Calculated properties

HSE06 run on Au5 Ga2 Pb1 Sn1 in Cm, #8 finished: volume = 20.8 Å³/atom
PBEsol run on C5 Ti3 V2(0 1 0) slab in C2/m, #12, t_film = 4.2 Å finished: surface energy σ = 1.92 J/m2
r2SCAN+rVV10 run on Al4 Co1 Ir1 Ni2 in R-3m, #166, palladium atom occupying an iridium lattice site (Pd(Ir)), sublattice concentration 1/4 finished: near-Fermi-level density of states (DOS, window half-width ≈ 0.4 eV) = 0.360 states/eV per atom, spin polarization near EF = -16.99 %, net μ_spin per cell = 7.095 Bohr magnetons, maximum atom-resolved spin moment = 1.283 Bohr magnetons
EAM (force field) run on Pd4Ni5 in I4/mmm finished: C44 = 74.85 GPa, νH = 0.355, longitudinal sound velocity vl (polycrystalline) = 4.583 km s⁻¹, aggregate shear-wave velocity VS = 2.171 km s⁻¹, ΘD (elastic) = 310.4 K
r2SCAN+rVV10 run on Ni3ZnC in Pm-3m, Li substituting for Zn, 1 in 8 finished: near-Fermi-level density of states (DOS, window half-width ≈ 0.4 eV) = 0.575 states/eV per atom
PBEsol run on Ag1 Se3 Sn2 Te1 in R-3m, #166, neutral silver vacancy (V(Ag)), 28 atoms/cell finished: mean radial shift ⟨Δr⟩ of the defect's first neighbours (negative if inward) = -0.085 Å, maximum host-atom displacement Δr_max = 0.162 Å
r2SCAN+D3(BJ) run on Hf1 Se6 Ti1 Zr1 in Cm, #8 finished: density = 6.030 g/cm³, mean distance to the closest neighbouring atom = 2.610 Å, lattice constant a = 13.85 Å, b lattice parameter = 3.698 Å, c-axis lattice parameter = 8.868 Å, β angle of the conventional unit cell = 106.3 degrees
PET-OMat-S (machine-learned potential) run on Zn6SeTe5 in Cm, neutral Te vacancy (site 5 of 5), 36-atom cell, from the pure elements finished: formation energy = 2.87 eV